Relaxed structures from a DFT study of a free-standing (110) film of 8 cation layers cut from monoclinic (P21/c) Hf0.5Zr0.5O2; Hf and Zr in alternate planes, with 1 × (3 O replaced by 2 N) on each face per 38 Å² cell

They can include metastable forms, forms that only their symmetry keeps from distorting, and reference structures, such as a clean host or a free molecule. Many lattices were held, and may come from another functional. Learned potentials proposed many of the starting structures, and made any amorphous part.

A film (8 Hf, 4 N, 26 O and 8 Zr atoms), relaxed in r2SCAN+rVV10:
46
Lattice="5.2694 0 0 -0.8172 7.2492 0 0 0 27.2" pbc="T T F"
O 3.537 2.161 7.011
O 0.805 2.044 7.153
N -0.435 5.875 7.384
Zr 4.836 3.773 7.46
Hf 4.811 0.494 7.616
O 1.324 4.146 8.461
Zr 2.212 2.171 8.683
N 3.305 0.282 9.015
Hf 1.002 6.031 9.115
O 3.892 3.476 9.173
O 0.684 0.613 9.29
O -0.313 5.54 10.688
O 2.316 5.535 10.736
O 1.995 2.653 10.784
Zr 4.509 0.057 10.891
Hf 3.668 3.871 11.184
O 4.556 2.034 11.449
O 1.077 0.317 12.104
Zr 1.094 5.748 12.487
Hf 1.066 2.298 12.575
O -0.182 4.068 12.83
O 2.902 6.909 12.753
O 2.451 4.001 12.935
O 2.358 1.834 14.248
O 4.99 1.78 14.347
O 1.119 6.187 14.476
Zr 3.739 3.575 14.618
Hf 3.703 0.121 14.725
O 3.762 5.566 15.093
O 0.275 3.849 15.749
Zr 1.134 1.996 16.006
Hf 0.285 5.814 16.316
O 2.834 3.209 16.428
O 2.481 0.305 16.463
O 5.113 0.312 16.497
O 4.132 5.238 17.914
O 0.947 2.393 18.03
Zr 2.983 7.076 18.098
N 1.507 5.545 18.173
Hf 2.614 3.685 18.51
O 3.52 1.75 18.71
Zr 0.025 5.375 19.618
Hf -0.013 2.113 19.715
N 0.005 0.015 19.822
O 4.026 3.805 20.043
O 1.312 3.66 20.189

A film (8 Hf, 4 N, 26 O and 8 Zr atoms), relaxed in r2SCAN+rVV10:
46
Lattice="5.2694 0 0 -0.8172 7.2492 0 0 0 27.1" pbc="T T F"
O 3.54 2.153 6.976
O 0.808 2.036 7.118
Zr 4.84 3.765 7.424
N -0.432 5.868 7.351
Hf 4.814 0.487 7.582
O 1.326 4.137 8.427
Zr 2.215 2.162 8.649
N 3.307 0.274 8.981
O 3.895 3.468 9.137
Hf 1.004 6.023 9.08
O 0.687 0.606 9.256
O 1.999 2.645 10.748
O -0.31 5.533 10.651
O 2.321 5.526 10.702
Zr 4.511 0.047 10.856
Hf 3.672 3.862 11.146
O 4.56 2.025 11.413
O 1.08 0.308 12.067
Hf 1.068 2.286 12.539
Zr 1.098 5.74 12.452
O 2.903 6.908 12.717
O -0.174 4.058 12.789
O 2.456 3.985 12.901
O 2.363 1.816 14.221
O 4.996 1.777 14.308
O 1.125 6.175 14.436
Zr 3.751 3.559 14.569
Hf 3.691 0.113 14.691
O 3.794 5.57 15.023
O 0.278 3.838 15.729
Zr 1.153 1.999 15.979
Hf 0.237 5.8 16.279
O 5.102 0.333 16.449
O 2.837 3.228 16.367
O 2.472 0.248 16.462
N 4.143 5.246 17.925
O 1.05 2.357 18.006
O 1.525 5.55 18.145
Zr 3.056 7.066 18.063
Hf 2.725 3.666 18.485
O 3.66 1.811 18.594
Zr -0.015 5.364 19.6
Hf 0.059 2.129 19.688
N 0.027 0.038 19.824
O 1.374 3.717 20.095
O 4.068 3.767 20.124

A film (8 Hf, 4 N, 26 O and 8 Zr atoms), relaxed in r2SCAN+rVV10:
46
Lattice="5.2694 0 0 -0.8172 7.2492 0 0 0 27.2" pbc="T T F"
O 3.362 2.154 7.009
O 4.247 5.808 7.019
O 0.607 2.114 7.11
Zr 4.596 3.793 7.388
Hf 4.675 0.484 7.562
O 1.138 4.311 8.247
Zr 2.022 2.137 8.675
N 3.273 0.342 9.041
N 0.659 0.472 9.149
O 3.769 3.556 9.139
Hf 1.073 6.04 9.253
O 1.907 2.738 10.742
Zr 4.566 0.075 10.824
O -0.284 5.489 10.751
O 2.354 5.566 10.756
Hf 3.663 3.858 11.183
O 4.539 2.037 11.436
O 1.149 0.343 12.06
Zr 1.109 5.76 12.534
Hf 1.057 2.304 12.586
O 2.97 6.871 12.775
O 2.452 3.971 12.934
O -0.185 4.067 12.869
O 2.361 1.831 14.297
O 5.002 1.803 14.287
O 1.092 6.208 14.485
Zr 3.754 3.548 14.621
Hf 3.716 0.132 14.719
O 3.723 5.52 15.117
O 0.28 3.834 15.807
Zr 1.118 1.994 16.029
Hf 0.189 5.831 16.322
O 2.426 0.23 16.513
N 5.078 0.372 16.471
O 2.939 3.132 16.509
Zr 3.005 7.151 17.94
O 1.112 2.379 18.119
N 4.154 5.358 18.109
O 1.551 5.458 18.131
Hf 2.861 3.664 18.538
O 3.743 1.687 18.943
Zr 0.149 5.386 19.664
Hf 0.269 2.134 19.828
O 0.594 0.12 20.144
O 1.528 3.762 20.191
O 4.264 3.77 20.178

A film (8 Hf, 4 N, 26 O and 8 Zr atoms), relaxed in r2SCAN+rVV10:
46
Lattice="5.2694 0 0 -0.8172 7.2492 0 0 0 27.2" pbc="T T F"
O 3.56 2.157 7.016
O 0.827 2.041 7.158
N -0.412 5.872 7.389
Zr -0.411 3.77 7.463
Hf 4.834 0.491 7.621
O 1.348 4.144 8.461
Zr 2.233 2.168 8.688
N 3.329 0.278 9.022
Hf 1.025 6.027 9.12
O 3.916 3.475 9.177
O 0.708 0.609 9.294
O -0.289 5.538 10.692
O 2.341 5.531 10.745
O 2.015 2.657 10.782
Zr 4.533 0.051 10.894
Hf 3.688 3.869 11.186
O 4.581 2.032 11.445
O 1.118 0.319 12.1
Zr 1.118 5.746 12.498
Hf 1.079 2.293 12.578
O -0.168 4.075 12.838
O 2.949 6.891 12.763
O 2.466 3.974 12.947
O 2.365 1.823 14.299
O 5.002 1.808 14.289
O 1.125 6.185 14.479
Zr 3.758 3.545 14.618
Hf 3.717 0.131 14.73
O 3.752 5.528 15.086
O 0.28 3.832 15.807
Zr 1.12 1.995 16.023
Hf 0.203 5.832 16.302
O 2.438 0.232 16.51
N 5.085 0.369 16.468
O 2.936 3.144 16.498
Zr 3.019 7.147 17.942
O 1.115 2.38 18.113
N 4.162 5.351 18.096
O 1.56 5.462 18.126
Hf 2.863 3.666 18.53
O 3.745 1.692 18.932
Zr 0.151 5.386 19.652
Hf 0.268 2.138 19.82
O 0.578 0.118 20.123
O 1.53 3.763 20.184
O 4.265 3.772 20.172

A film (8 Hf, 4 N, 26 O and 8 Zr atoms), relaxed in r2SCAN+rVV10:
46
Lattice="5.2694 0 0 -0.8172 7.2492 0 0 0 27.2" pbc="T T F"
O 3.384 2.151 7.005
O 4.287 5.805 7.029
O 0.63 2.108 7.104
Zr 4.62 3.785 7.39
Hf 4.697 0.481 7.561
O 1.16 4.299 8.254
Zr 2.044 2.133 8.672
N 3.288 0.334 9.031
O 3.788 3.546 9.138
N 0.675 0.476 9.151
Hf 1.085 6.038 9.245
O 1.93 2.725 10.747
O -0.27 5.487 10.746
O 2.367 5.563 10.747
Zr 4.579 0.075 10.822
Hf 3.684 3.853 11.183
O 4.553 2.032 11.441
O 1.145 0.335 12.067
Zr 1.126 5.757 12.524
Hf 1.085 2.302 12.583
O 2.96 6.884 12.764
O 2.476 3.994 12.924
O -0.158 4.053 12.86
O 2.395 1.838 14.245
O 5.031 1.771 14.346
O 1.125 6.207 14.484
Zr 3.777 3.573 14.623
Hf 3.741 0.118 14.714
O 3.774 5.554 15.118
O 0.312 3.848 15.75
Zr 1.172 1.989 16.011
Hf 0.31 5.811 16.333
O 2.872 3.195 16.438
O 2.511 0.301 16.467
O 5.145 0.311 16.501
O 4.159 5.236 17.92
O 0.97 2.394 18.033
Zr 3.008 7.075 18.097
N 1.534 5.54 18.178
Hf 2.642 3.68 18.515
O 3.541 1.743 18.722
Zr 0.052 5.372 19.624
Hf 0.015 2.11 19.719
N 0.036 0.013 19.825
O 4.053 3.803 20.047
O 1.339 3.656 20.195

A film (8 Hf, 4 N, 26 O and 8 Zr atoms), relaxed in r2SCAN+rVV10:
46
Lattice="5.2694 0 0 -0.8172 7.2492 0 0 0 27.2" pbc="T T F"
O 3.341 2.155 7.002
O 4.215 5.806 7.004
O 0.587 2.115 7.104
Zr 4.575 3.795 7.382
Hf 4.655 0.484 7.552
O 1.116 4.314 8.241
Zr 2.003 2.137 8.668
N 3.256 0.345 9.035
N 0.642 0.468 9.138
O 3.749 3.554 9.133
Hf 1.06 6.039 9.253
O 1.894 2.737 10.74
O -0.299 5.486 10.747
O 2.342 5.566 10.749
Zr 4.554 0.077 10.811
Hf 3.653 3.856 11.18
O 4.524 2.033 11.441
O 1.137 0.342 12.047
Zr 1.095 5.758 12.536
Hf 1.059 2.3 12.582
O 2.957 6.867 12.762
O 2.449 3.986 12.929
O -0.187 4.056 12.863
O 2.382 1.837 14.256
O 5.018 1.776 14.328
O 1.084 6.231 14.477
Zr 3.766 3.565 14.618
Hf 3.728 0.107 14.692
O 3.731 5.534 15.143
O 0.33 3.844 15.748
Zr 1.168 1.997 16.013
Hf 0.27 5.786 16.387
O 2.498 0.27 16.472
O 5.133 0.34 16.462
O 2.929 3.13 16.47
N 4.173 5.311 18.025
Zr 2.971 7.053 18.005
O 1.028 2.353 18.057
N 1.555 5.514 18.186
Hf 2.767 3.699 18.526
O 3.63 1.649 18.871
Zr 0.113 5.366 19.643
Hf 0.145 2.113 19.766
O 0.346 0.08 20.039
O 4.162 3.747 20.117
O 1.429 3.668 20.198
